Calculated properties

Q: What does HSE06 give for the (10-10) facet of Mg4Bi2O9 (#165) (O termination above Mg2O, O, O and Bi2O, from the bulk band edges)?
A: The E_vac − E_CBM is 4.79 eV.

Q: What does r2SCAN give for the (100) facet of SrSiN2 (#14) (Sr termination above 2 N)?
A: The surface energy per unit area is 0.68 J/m^2.

Q: What does HSE06 give for the P_Si–N_O pair in hafnon (HfSiO4) (remark: N_O–P_Si(-4) has rearranged away from the named sites; some electrons of N_O–P_Si(-4) may be the host's own; some electrons of P_Si(-3) may be the host's own)?
A: The E_bind for N_O^-1 + P_Si^-3 ⇌ (N_O–P_Si)^-4 (energy cost of separating the pair) is -0.55 eV.

Q: What does r2SCAN give for chalcopyrite ZnSnN2 (I-42d)?
A: The average volume per atom is 13.5 Å^3/atom.

Q: What does r2SCAN with HSE06 band edges give for interstitial S in HgZnS2 (P-4m2)?
A: The charge-state transition level (+1/0) referenced to the VBM is 0.70 eV and the charge-state transition level (+1/0) under the CBM is 0.84 eV.

Task: estimate the r2SCAN+U on a learned potential's paths result for strontium vacancy (V_Sr) diffusion in TaFeSr2O6 (#14) (ion charge: 2, path: the easiest).
Answer: migration barrier Em 3.44 eV

Task: estimate the r2SCAN+rVV10 result for the (021) facet of YLaTe3 (#63) (half a plane of Y termination above Te, from the bulk band edges).
Answer: ionization potential 5.19 eV

Task: estimate the r2SCAN result for Hf6CN2 (#162).
Answer: NN Hf–N separation 2.26 Å and NN Hf–C separation 2.27 Å